{"compound": "gas-phase formation of Si(CH3)3(OCHO) and CH4 from Si(CH3)4 and HCOOH by protonolysis", "method": "ωB97M-V//ωB97X-D3(BJ)", "reaction enthalpy at 298 K [kJ/mol]": -109.7, "Gibbs energy of reaction at 100 °C and 1 bar [kJ/mol]": -106.5, "Gibbs energy of reaction at 200 °C and 1 bar [kJ/mol]": -105.2, "Gibbs energy of reaction at 300 °C and 1 bar [kJ/mol]": -103.8, "Gibbs energy of reaction at 400 °C and 1 bar [kJ/mol]": -102.3}
{"compound": "ZrNiSi", "space_group": "#62", "system": "geometry optimized at the r²SCAN level, axis convention b < a < c", "method": "LAK + Boltzmann transport with a constant mean free path", "remark": "the same calculation in r2SCAN missed its lab check", "apparent carrier density from the size of the mean Hall coefficient at 295 K [×10²² cm⁻³]": 0.396, "Hall mobility at 295 K per nm of mean free path [cm²/(V s)]": 1.59}
{"compound": "gaseous AlCl2(NCO)", "system": "name: dichloro(isocyanato)aluminium", "method": "ωB97X-D3(BJ)", "Al-Cl distance (center to ligand) [Å]": 2.067, "Al-N distance [Å]": 1.746, "Cl-Al-Cl angle [degrees]": 120, "Cl-Al-N angle [degrees]": 120}
{"compound": "amorphous mixed oxide of indium, gallium and zinc in the atomic proportions 1:3:6", "system": "O atom (bonded to 2 Ga and 1 Zn; 2.92 Å from the defect) at interstitial H (charge +1; as a hydroxyl; nearest metals Ga at 2.4 Å, Zn at 2.4 Å, Ga at 2.6 Å, In at 2.9 Å and Ga at 3.1 Å)", "method": "r2SCAN", "remark": "such values missed their lab check; a learned potential made the glass", "quadrupole coupling C_Q of ¹⁷O [MHz]": 4.66, "field-gradient asymmetry η": 0.87}
{"compound": "zincite (ZnO)", "system": "S atom occupying an O lattice site neighboring a Zn monovacancy (SO–VZn), charge -2, atom: S with 3 Zn at 2.24 to 2.25 Å, part of the defect", "method": "HSE06 ΔSCF on r²SCAN geometries", "remark": "such values missed their lab check, which had only other elements", "core-level S 2p binding-energy shift (relative to S on O's site at charge 0) [eV]": -1.34}
{"compound": "Cl atom elimination from Ta(GeH3)Cl4 upon gas-phase electron capture to leave the Ta(GeH3)Cl3⁻ anion", "method": "PBE0-D3(BJ)//ωB97X-D3(BJ)", "remark": "not checked against measurements", "thermochemical threshold energy at 0 K [eV]": 1.83}
{"compound": "P63mc GaN containing 2.7×10²¹ cm⁻³ of O_N substitutional defects (6.25% of N sites)", "system": "periodic neutral impurities, r2SCAN lattice of the undoped host, spin-orbit coupling neglected", "method": "LAK on r²SCAN geometries", "remark": "the same calculation in HSE06 missed its lab check", "rise of the absorption edge (undoped host with as many electrons in rigid bands) [eV]": 2.174, "optical effective mass (undoped host with as many electrons in rigid bands) [m_e]": 0.626, "unscreened plasma energy (undoped host with as many electrons in rigid bands) [eV]": 2.46}
{"compound": "the gas-phase ion-pair formation e⁻ + Al(iPr)2 → Al(iPr)⁺ + iPr⁻ + e⁻", "method": "ωB97M-V//ωB97X-D3(BJ)", "remark": "not checked against measurements", "thermochemical threshold energy at 0 K [eV]": 8.77}
{"compound": "CsCl-type MgRh", "space_group": "#221", "method": "PBEsol + Boltzmann transport with electron-phonon scattering", "remark": "the same calculation in r2SCAN missed its lab check on Hall coefficients for a constant mean free path", "ordinary weak-field Hall coefficient at 295 K (negative if electron-like) [×10⁻¹⁰ m³/C]": 1.13, "phonon-limited Hall mobility at 295 K [cm²/(V s)]": 23}
{"compound": "O-vacancy defect in an a-Ga-Zn-O film composition of Ga:Zn = 1:1 (atomic)", "system": "number of atoms: 162, sample index: 6", "method": "HSE06 + transition-state theory with r²SCAN prefactors", "remark": "a learned potential made the glass; not checked against measurements", "log10 of the defect's diffusivity in cm²/s (at 100 °C, Fermi level at the conduction band minimum, with trapping at charge 0)": -32.5, "log10 of the defect's diffusivity in cm²/s (at 200 °C, Fermi level at the conduction band minimum, with trapping at charge 0)": -25.9, "log10 of the defect's diffusivity in cm²/s (at 300 °C, Fermi level at the conduction band minimum, with trapping at charge 0)": -21.6, "log10 of the defect's diffusivity in cm²/s (at 400 °C, Fermi level at the conduction band minimum, with trapping at charge 0)": -18.6}
{"compound": "N2* on NH-precovered Ir(111), 7.8 NH nm⁻²", "system": "1.03 nm² surface supercell", "method": "rev-vdW-DF2", "remark": "the layer rearranges into a higher form than its reference, and a lower one may exist", "shortest bond from adsorbate N to surface Ir [Å]": 1.89, "N-N bond length within the adsorbate [Å]": 1.13}
{"compound": "reaction 3 Ir(EtCp)(cod)(g) + 5/3 Si3H8(g) → Ir3Si5(s) + 3 cyclo[C(CHCH3)CHCHCHCH](g) + 3 CHCCCH(g) + 6 C2H2(g) + 103/6 H2(g)", "system": "cod: 1,5-cyclooctadiene", "method": "ωB97M(2) with measured sublimation enthalpies and rev-vdW-DF2's formation energy of the solid", "remark": "the same calculation in ωB97M-V missed its lab check", "reaction enthalpy at 298 K [eV]": 26.66}
{"compound": "fluorine interstitial (F_i) in a-In-Ga-Zn-O with In:Ga:Zn = 1:4:1", "system": "fluoride site at q = -1, bond lengths F–Zn 2.06 and 2.14 Å, F–In 2.20 Å, EF at the CBM, relative to ½F2", "method": "DD-PBE0", "remark": "a learned potential made the glass; not checked against measurements; one site in one model", "formation energy (charge -1) [eV]": -3.80}
{"compound": "the gas-phase reaction Al(C2H5)Br2 → AlBr2 + C2H5", "method": "optB88-vdW//PBE0-D3(BJ)", "remark": "not checked against measurements", "reaction enthalpy at 298 K [kJ/mol]": 294.7}
{"compound": "amorphous mixed oxide of indium, gallium and zinc in the atomic proportions 1:2:1", "system": "Zn atom (neighbours O at 1.87, 1.92, 2.08 and 2.44 Å; nearest metal Ga at 3.10 Å; 2.49 Å from the defect) at an O vacancy (charge +2; the missing O was bonded to 1 In, 2 Ga and 1 Zn; nearest metals Ga at 2.4 Å, Zn at 2.5 Å, In at 2.5 Å, Ga at 2.8 Å and Ga at 3.6 Å)", "method": "HSE06 on r²SCAN geometries", "remark": "such values missed their lab check; a learned potential made the glass; the sign means little, as η is near 1", "quadrupole coupling C_Q of ⁶⁷Zn [MHz]": -39.2, "field-gradient asymmetry η": 0.93}
{"compound": "α-quartz SiO2", "system": "O monovacancy (VO), charge +1, spin 1/2, about C1 symmetry, nucleus: O with 2 Si at 1.61 to 1.62 Å, 1.62 Å from the atom with the most spin, the 2nd highest in isotropic coupling's size of 3 such", "method": "DD-PBE0 on HSE06 geometries", "remark": "this charge is never the stable one", "isotropic ¹⁷O hyperfine coupling a [MHz]": -87.3, "axial ¹⁷O hyperfine coupling b (A∥ = a + 2b) [MHz]": -6.95, "quadrupole coupling eQVzz/h of ¹⁷O [MHz]": -5.69, "net spin on the atom (in its Voronoi cell) [electrons]": 0.050}
{"compound": "amorphous In-Ga oxide (In:Ga = 2:1)", "system": "nearest metal to an H on metal at interstitial H (charge -1)", "method": "r2SCAN", "remark": "such values missed their lab check, which had only other elements; a learned potential made the glass; some sites include a lasting rearrangement of the glass; most sites probably have a lower form", "size of the quadrupole coupling C_Q of ¹¹⁵In (mean over 6 sites where that is In) [MHz]": 222, "size of the quadrupole coupling C_Q of ¹¹⁵In (lowest of 6 sites where that is In) [MHz]": 119, "size of the quadrupole coupling C_Q of ¹¹⁵In (highest of 6 sites where that is In) [MHz]": 384, "scatter (1σ) of the size of the quadrupole coupling C_Q of ¹¹⁵In (over 6 sites where that is In) [MHz]": 101}
{"compound": "bare W(110)", "system": "reaction Hf(NMe2)4 → Hf(NMe2)3* + NMe2* (Hf(NMe2)4 = tetrakis(dimethylamido)hafnium) at a full inhibitor layer of p-toluidine (bound by toluidine → C7H8N* + ½ H2; 2.0 per nm²), 1.48 nm² cell, gas at 10 Pa", "method": "transition-state theory on r²SCAN+rVV10", "remark": "not checked against measurements; an unconfirmed saddle; the inhibitors move aside, over an unknown barrier; with estimated vibrations", "log10 of the prefactor of the reaction from the adsorbed state in s⁻¹ (250 °C)": 8.2, "log10 of the rate constant of the reaction from the adsorbed state in s⁻¹ (250 °C)": -13.1}
{"compound": "gas-phase reaction InMe2(OH) → InMe2 + OH", "method": "ωB97M-V//PBE0-D3(BJ)", "remark": "not checked against measurements", "bond dissociation enthalpy at 298 K [kJ/mol]": 391.2, "Gibbs energy of reaction at 298 K and 1 bar [kJ/mol]": 346, "Gibbs energy of reaction at 500 K and 1 bar [kJ/mol]": 315, "Gibbs energy of reaction at 700 K and 1 bar [kJ/mol]": 285}
{"compound": "product complex of the vapor-phase ligand redistribution MoF6 + AlH(CH3)2 → MoHF5 + Al(CH3)2F", "system": "multiplicity = 1", "method": "ωB97X-D3(BJ)", "Al-F distance (bond that the reaction forms) [Å]": 1.65, "Al-F Mayer bond order (bond that the reaction forms)": 1.11}
{"compound": "the gas-phase dissociation GaCl(NH2)2⁺ → Ga(NH2)2 + Cl⁺", "method": "ωB97M-V//ωB97X-D3(BJ)", "remark": "not checked against measurements", "dissociation energy at 0 K [eV]": 8.23}
{"compound": "ZrTi2Ga4", "space_group": "#139", "system": "r²SCAN geometry", "method": "LAK + Boltzmann transport with a constant mean free path", "remark": "the same calculation in r2SCAN missed its lab check; so anisotropic that a polycrystal's value can lie far from the mean", "apparent carrier density from the size of the mean Hall coefficient at 295 K [×10²² cm⁻³]": 2.48, "Hall mobility at 295 K per nm of mean free path [cm²/(V s)]": 1.87}
{"compound": "alpha-AlF3", "space_group": "#167", "system": "S atom occupying a F lattice site (SF)", "method": "HSE06", "remark": "this charge state isn't settled", "distance from the S atom to its nearest neighbour, Al (charge 0) [Å]": 2.22, "displacement of the S atom from the lattice site (charge 0) [Å]": 0.72, "distance from the S atom to its nearest neighbour, Al (charge -1) [Å]": 2.14, "displacement of the S atom from the lattice site (charge -1) [Å]": 0.74}
{"compound": "amorphous mixed oxide of indium, gallium and zinc in the atomic proportions 5:1:6", "system": "11 O atoms (those within 4 Å of the defect) at an O vacancy (charge +2; the missing O was bonded to 2 In and 2 Zn; nearest metals In at 2.2 Å, Zn at 2.2 Å, Zn at 2.2 Å, In at 2.3 Å and Zn at 3.6 Å)", "method": "r2SCAN", "remark": "not checked against measurements; a learned potential made the glass; includes a lasting rearrangement of the glass; without the cell's charged background, about 0.2 eV higher per unit of positive charge", "mean initial-state O 1s binding-energy shift (relative to the same atoms without the defect) [eV]": 0.16}
{"compound": "trisilylamine adsorbed on Mo(110), with half a layer of O in threefold hollows (2×1)", "system": "coverage 0.89 per nm², reacted: split into Si3NH6 (on Mo and O) and 3 × H (on Mo), 3 Si-H bonds opened", "method": "vdW-DF2", "remark": "not checked against measurements; other products may be lower", "reactive adsorption energy from the gas (negative if exothermic) [eV]": -1.70}
{"compound": "RuSi", "space_group": "Pm-3m", "system": "interstitial F", "method": "r²SCAN + defect scattering theory", "remark": "not checked against measurements; may not be converged with the cell's size; a host atom left its site as it relaxed", "residual resistivity in the dilute limit [μΩ cm per at.%]": 6.20}
{"compound": "RhGa3", "space_group": "#136", "system": "r²SCAN geometry", "method": "r²SCAN+SOC", "product ρλ of resistivity and mean free path (constant mean free path, along a) [×10⁻¹⁶ Ω m²]": 81.3, "product ρλ of resistivity and mean free path (constant mean free path, along c) [×10⁻¹⁶ Ω m²]": 40.4, "product ρλ of resistivity and mean free path (constant mean free path, from the conductivity's mean over directions) [×10⁻¹⁶ Ω m²]": 60.8}
{"compound": "beta-ZrF4 (100)", "system": "reaction ZrI* + F* + HI(g) → ZrI2* + HF(g) at a top Zr atom (originally bonded to 6 F), surface unit cell of 1.54 nm²", "method": "HSE06-D3(BJ)//r²SCAN+rVV10", "remark": "not checked against measurements", "reaction energy of the ligand's uptake [eV]": 0.24}
{"compound": "gas-phase dissociation In(iPr)2⁻ → In(iPr)⁻ + iPr", "method": "ωB97M-V//ωB97X-D3(BJ)", "remark": "not checked against measurements", "dissociation energy at 0 K [eV]": 1.92}
{"compound": "S on O's site near the interface of amorphous Al2O3 on monolayer MoS2", "system": "z = 1.0 Å into a-Al2O3 (z = 0 at interface 1), bonding neighbors: 3 Al", "method": "TASK", "remark": "one site in one model; shallow levels aren't counted; includes a wider rearrangement of the stack", "stable charge with the Fermi level at the VBM of monolayer MoS2 [e]": 2, "stable charge with the Fermi level at the CBM of monolayer MoS2 [e]": 0.00}
{"compound": "low-density a-InGaZnO4 model with ρ = 5.24 g·cm⁻³", "system": "O atom (bonded to 1 In, 2 Ga and 1 Zn; 3.44 Å from the defect) at an O vacancy (charge 0; the missing O was bonded to 2 In and 1 Zn; nearest metals In at 1.6 Å, In at 1.7 Å, Zn at 2.2 Å, Ga at 3.2 Å and Zn at 3.3 Å)", "method": "r2SCAN", "remark": "not checked against measurements; a learned potential made the glass; with the core hole its sign may differ", "initial-state O 1s binding-energy shift (relative to its element's mean in the defect-free film) [eV]": -0.40, "initial-state O 1s binding-energy shift (relative to the same atom without the defect) [eV]": -0.19}
{"compound": "polar orthorhombic (Pca21) Hf0.5Zr0.5O2 with Y on 6.25% of the cation sites and compensating vacancies on 1.56% of the O sites", "system": "(111) film at -2% biaxial strain, one quasi-random Hf15Zr15Y2O63 cell", "method": "r²SCAN+rVV10", "remark": "not checked against measurements", "mean static permittivity (at fixed strain)": 22.0, "static permittivity normal to the film (at fixed strain)": 22.7, "mean optical permittivity": 4.83, "static permittivity along the long axis a (at fixed strain)": 19.0, "static permittivity along b (at fixed strain)": 22.8, "static permittivity along the polar axis c (at fixed strain)": 24.4}